Calculated properties

GeSi3 in P-4m2, Mn on Ge's site, an ordered alloy
functional: HSE06 hybrid DFT
remark: less sure for a partly filled d or f shell; this method missed its lab check
trap level Et − Ev (0/-): 0.54 eV
trap depth Ec − Et (0/-): 0.39 eV

clean (111) facet of Cu, bis(ethylcyclopentadienyl)ruthenium adsorbed on a full inhibitor layer of aniline (bound by aniline → C6H6N* + ½ H2; 5.4 per nm²), less one molecule per cell,, 1.48 nm² periodic slab model
functional: transition-state theory on rev-vdW-DF2//r2SCAN+rVV10
remark: not checked against measurements; with estimated vibrations
150 °C rate constant for desorption as the intact molecule, as log10(k/s⁻¹): 12.2

H2(ads) on CH2CHCH2-precovered Rh(111) with a CH2CHCH2 areal density of 3.0 × 10^14 cm⁻², periodic surface cell of 1.01 square nanometres
functional: rev-vdW-DF2
remark: an adsorbed state may be short-lived; it may split as it lands
shortest H–Rh bond length between adsorbate and surface: 1.67 Å
H-H bond length of the adsorbed species: 0.94 Å

fluorine atom adsorbed on an amorphous InGaZnO4 film surface with 6.9 × 10¹⁴ OH/cm², surface concentration 0.86E14 cm-2
functional: RPBE-D3//r2SCAN+rVV10
remark: not checked against measurements; one small patch, and a learned potential made the glass; the surface is metastable, as it has a lower form
ΔE_ads (negative means binding): -2.16 eV
E_ads (vs. ½ F2): -1.18 eV

single Cu atom adsorbed on a pseudomorphic Au bilayer on Ru(0001)
functional: transition-state theory on r2SCAN+rVV10
remark: not checked against measurements; the added element's arrangement is assumed; only a scale, as the barrier is under 3 kT
site-to-site jump frequency per path along the easiest direction at 100 °C: 1.7e+11 s⁻¹
site-to-site jump frequency per path along the easiest direction at 250 °C: 3.7e+11 s⁻¹
site-to-site jump frequency per path along the easiest direction at 400 °C: 5.8e+11 s⁻¹

antiparallel bilayer HfS2 halfway between the AbC AcB and AbC BaC stackings, εxx = εyy = +2%, atomic planes listed from the bottom, A/B/C for anions and a/b/c for cations
functional: r2SCAN+rVV10
remark: not checked against measurements
ΔE vs. AbC AcB stacking: 12.45 meV per unit cell
spacing of the atomic planes bounding the van der Waals gap: 3.183 Å

SiO2(101) surface (α-cristobalite) bearing 4.9 OH/nm² as single silanols, reaction O-SiMe3* + InMe3 → O-InMe2* + SiMe4 (inhibitor's displacement; following O-H* + SiMe3(NMe2) → O-SiMe3* + HNMe2; the grafted Si is bonded to one O of the surface), 1.63 nm² simulation cell
functional: transition-state theory on ωB97M-V//r2SCAN+rVV10
remark: not checked against measurements
log10(k/s⁻¹) from the adsorbed state at 100 °C: -18.2
log10(k/s⁻¹) from the adsorbed state at 200 °C: -11.7
log10(k/s⁻¹) from the adsorbed state at 300 °C: -7.4
log10(k/s⁻¹) from the adsorbed state at 400 °C: -4.4

the gas-phase ion-pair formation e⁻ + TiF3 → TiF2⁺ + F⁻ + e⁻
functional: B2GP-PLYP-D3(BJ)//ωB97X-D3(BJ)
remark: not checked against measurements
thermochemical threshold at 0 K: 10.85 eV

gas-phase dissociation Mo(cod)(CO)3 → Mo(cod)(CO)2 + CO, cod: 1,5-cyclooctadiene
functional: PBE0-D3(BJ)//ωB97X-D3(BJ)
remark: not checked against measurements
bond dissociation energy at 0 K: 2.06 eV

gaseous WF6(SMe2), name: (dimethyl sulfide)hexafluorotungsten
functional: ωB97X-D3(BJ)
maximum F-W-S angle: 142 °

antipolar orthorhombic (Pbca) HfO2 with La on 12.5% of the cation sites, Ge on 6.25% of the cation sites and compensating vacancies on 3.12% of the O sites, stress-free, one quasi-random Hf26La4Ge2O62 cell
functional: DFT (PBEsol)
remark: not checked against measurements
minimum pseudocubic lattice parameter: 5.067 Å
middle pseudocubic lattice parameter: 5.123 Å
pseudocubic long-axis length: 5.256 Å

4H-carborundum, nitrogen in an interstitial position, M_tot = 0 μ_B at q = +1, M_tot = 1 μ_B at q = 0
functional: DD-r2SCAN
remark: such barriers missed their lab check, and real ones can be far lower
non-radiative electron-capture barrier by Marcus theory, starting from charge state +1: 2.24 eV
classical activation energy for hole capture at charge 0, from the CC diagram: 0.21 eV
Marcus barrier height for hole trapping at the defect with charge 0: 0.15 eV

Si2ON2 in Cmc21, Cd on Si's site
functional: HSE06 hybrid DFT
photoluminescence linewidth at 300 K for recombination of a conduction-band electron with the defect in charge state -1: 0.65 eV

surface step SiCl3OH(ads) → SiCl3(ads) + OH(ads) on CsCl-structured RuSi(110) with mixed Ru/Si termination
functional: rev-vdW-DF2
remark: not checked against measurements
reaction energy at infinite separation of the adsorbed species: -0.43 eV

amorphous In-Ga-Zn oxide (In:Ga:Zn = 2:1:1), In atom (bonded to 6 O at 2.08 to 2.47 Å), defect-free, quenched sample 3
functional: LAK on r2SCAN geometries
remark: such values missed their lab check, which had only other elements; a learned potential made the glass; the sign means little, as η is near 1
¹¹⁵In NQCC (C_Q): -221 MHz

Ge(100)-(2×1), with one H on each dimer atom, reaction Ge-H* + PCl3 → Ge-Cl* + PHCl2, 1.28 nm² cell, gas at 10 Pa
functional: transition-state theory on rev-vdW-DF2//r2SCAN+rVV10
remark: this method missed its lab check on sticking probabilities
base-10 logarithm of the per-site net rate in s⁻¹ at 150 °C, assuming no competing reactions: -8.4
base-10 logarithm of the per-site net rate in s⁻¹ at 250 °C, assuming no competing reactions: -6.6
base-10 logarithm of the per-site net rate in s⁻¹ at 350 °C, assuming no competing reactions: -5.4
base-10 logarithm of the per-site net rate in s⁻¹ at 450 °C, assuming no competing reactions: -4.6

gas-phase dissociative electron attachment e⁻ + GeCl3(OPh) → GeCl3 + OPh⁻
functional: r2SCAN-D4//ωB97X-D3(BJ)
remark: not checked against measurements
thermochemical threshold at 0 K: 0.43 eV

amorphous Si3N4 with 4.3 F and 4.3 NH per nm², surface Si atom (bonded to F and 3 N; 1.5 Å below the surface's top heavy atom; one of 4 alike)
functional: PBEsol ΔSCF on r2SCAN+rVV10 geometries
remark: its lab check passed, but had no case like this; one small patch, and a learned potential made the glass; the surface is metastable, as it has a lower form
Si 2p3/2 XPS binding energy on the vacuum scale with single-line experimental calibration: 107.78 eV
binding energy offset of the silicon 2p3/2 photoemission peak from the substrate's own peak: 0.93 eV

carbon adsorption system on fcc iridium (110) with one adsorbed atom per cell, cell cross-section parallel to the surface: 125 Å²
functional: PBEsol+SOC + Boltzmann transport
remark: the same calculation in r2SCAN missed its lab check
diffuse scattering fraction 1 - p (0 for specular scattering): 0.588
surface-scattering contribution to the resistivity–thickness product per surface, thick-film limit, averaged over current directions: 4.32 μΩ cm nm
thickness-normalised excess resistivity Δρ·d for one surface of a thick film, current in the [1-10] direction: 3.55 μΩ cm nm
thickness-normalised excess resistivity Δρ·d for one surface of a thick film, current in the [001] direction: 5.08 μΩ cm nm
per-defect diffuse scattering cross section: 19.0 Å²
defect-induced increase in the resistivity-thickness product, scaled to a defect density of 1 nm⁻²: 1.40 μΩ cm nm

the gas-phase dissociative ionization e⁻ + Ta(NtBu)(OH)3 → Ta(OH)3⁺ + NtBu + 2 e⁻
functional: r2SCAN-D4//ωB97X-D3(BJ)
remark: not checked against measurements
thermochemical threshold at 0 K: 12.03 eV

monoclinic ZrO2 in P21/c, Re on Zr's site, net spin 2 μB at charge -1 and 1 μB at charge -2, in a metastable form at charge -1
functional: DD-r2SCAN
remark: one charge is never the lowest (negative U); the spin is unsure
trap level Et − Ev (-/2-): 5.28 eV
trap depth Ec − Et (-/2-): 0.73 eV

gas-phase bond fission of SeHI yielding SeH + I
functional: ωB97M-V//ωB97X-D3(BJ)
remark: not checked against measurements
bond dissociation energy at 0 K: 1.60 eV

pair of neutral V and Cr atoms in vacuum, most stable electronic state found, E = 0 for the dissociated atoms
functional: scalar-relativistic CCSD(T)
remark: not checked against measurements
interaction energy at a separation of 0.6 Å: 527.4 eV
interaction energy at a separation of 0.7 Å: 277.9 eV
interaction energy at a separation of 0.8 Å: 151.9 eV
interaction energy at a separation of 0.9 Å: 85.58 eV
interaction energy at a separation of 1 Å: 48.19 eV
interaction energy at a separation of 1.1 Å: 25.84 eV

monoclinic HfO2(010) between W(110) electrodes, mean line of the regular W atoms inside the electrode in a stack
functional: LAK ΔSCF on r2SCAN geometries
remark: one small model of the interface
W 4f7/2 core-level binding energy referenced to EF and calibrated against one experimental peak: 31.08 eV

Si–N bond-breaking reaction between H3PO4 and Si(NH2)3-NHSi(NH2)3 (silicon nitride in the cluster approximation) under aqueous conditions, 3 extra explicit H2O, [etchant] = 1 M, associative pathway
functional: r2SCAN-D4/SMD//B3LYP-D4
remark: this method missed its lab check; probably overstates the barrier, as another protonated group would leave first; ωB97M-V's Si-N barriers are far below those from measured etch rates
Gibbs free energy barrier at 25 °C (largest rise from the reactants or any preceding minimum): 27.0 kJ/mol
log10 of the pseudo-first-order Eyring rate constant per bond in s⁻¹ at 25 °C and 1 mol/L etchant: 8.1

Σ5 (210)[001] symmetrical tilt grain boundary of CsCl-type NiAl with interstitial nitrogen, solute coverage 5.45 atoms/nm²
functional: LAK + Landauer transport
remark: the same calculation in r2SCAN missed its lab check on pure metals' clean boundaries; the solute changed the boundary's structure; may not be converged
ΔRA relative to the clean boundary: 1.06 fΩ m²
RA: 1.91 fΩ m²
mean electron reflection probability: 66.0 %
ballistic Landauer conductance per unit area: 0.3447 ×10¹⁵ S/m²

SiH4* → SiH3* + H* on Mo(110) already carrying 10.7 × 10¹⁴ Si adatoms/cm², periodic surface cell of 1.12 square nanometres
functional: rev-vdW-DF2
remark: this method missed its lab check on clean surfaces' barriers
activation energy from the adsorbed reactant: 0.29 eV
reverse activation barrier from the separately adsorbed products: 1.30 eV
ETS − E(gas-phase reactant): 0.04 eV

fluorine-terminated bixbyite-type In2O3(111) with a F surface density of 3.4 nm⁻², top In atom (originally bonded to 3 O and 3 F) carrying 2 NMe2 (the surface has 2 F fewer), in-plane supercell area: 1.78 nm2
functional: r2SCAN+rVV10
remark: a state may be metastable
atoms-in-molecules (AIM) Bader charge of In: 1.88 e
total Bader charge of the ligands: -0.97 e
displacement of the In atom away from the surface: 0.37 Å
shortest In-surface bond distance, d_min: 2.17 Å
number of surface bonds retained by the In atom: 4

Al at the Ru(0001)/TiN(111) coincidence interface with N-terminated TiN, 1.01 nm² of interface per solute atom, surface cell ratio 16:13, relative rotation 13.9°, residual TiN strain 0.3% / 0.3%
functional: RPBE
remark: the same calculation in r2SCAN missed its lab check; an idealized interface, with no sites tried inside the TiN
free-surface minus interface segregation energy per solute atom (Rice-Wang, negative = embrittling), with the solute on the Ru fracture surface: -0.04 eV

cubic metallic silver in Fm-3m, no. 225, F–vacancy complex, fluorine uptake from gaseous F2 at a site bordered by 12 Ag, counting the cost of creating the vacancy
functional: r2SCAN meta-GGA
remark: not checked against measurements
solution energy without ZPE correction: -1.73 eV

gas-phase dissociative ionization e⁻ + Ni(CO)3(NCMe) → Ni(CO)3⁺ + MeCN + 2 e⁻, NCMe: acetonitrile
functional: B2GP-PLYP-D3(BJ)//ωB97X-D3(BJ)
remark: not checked against measurements; the double hybrid and the other functionals disagree
thermochemical threshold at 0 K: 10.71 eV

clean Si(001)-2×1 with −1.5% in-plane biaxial strain, reaction Ga (second layer) + Si (top layer) → Ga (top layer) + Si (second layer) (direct exchange between the top two layers; the two bonded atoms swap places directly, with no adatom or vacancy to help), 2.29 nm² simulation cell
functional: r2SCAN+rVV10
remark: not checked against measurements
forward barrier from an intermediate state: 1.16 eV
ΔE‡_rev: 1.64 eV